Calculations on bis(2,4-dimethylpentadienyl)ruthenium adsorbed on methylated amorphous SiO2 with 2.8 Si-CH3/nm² and 1.4 OH/nm² (model of SiOCH) (1.45 nm² periodic slab model) with r²SCAN+rVV10 (remark: one patch of a glass that a learned potential made; the slab may have a lower form) yield an adsorption-induced change in cell dipole moment, positive with the positive end outward of 0.26 e Å, a zero-point correction to the adsorption energy, ΔE_ZPE of 0.05 eV and a harmonic adsorption entropy at 250 °C and 1 bar of -195 J/(mol K).